DFT results

Mg10Al3Tl (Cm, monoclinic)
functional: PBE
mean distance from the Tl site to its 10 nearest neighbours: 3.060 Å